First-principles data

Calculations on MnPt2Au6 in C2/m, #12 with r2SCAN yield a resistivity × MFP, worst axis of 17.2 ×10⁻¹⁶ Ω m².
Calculations on Ca7Pt2Au2 in Imm2, #44 with r2SCAN yield a resistivity × MFP, worst axis of 27.3 ×10⁻¹⁶ Ω m².